Computed values

At the rev-vdW-DF2 level, adsorbed IrF3 on Ir(100) shows a shortest Ir_ads–Ir_surf distance of 2.68 Å, a minimum bond length from adsorbed-species fluorine to surface iridium of 2.14 Å and a longest intra-adsorbate Ir-F bond length of 2.02 Å.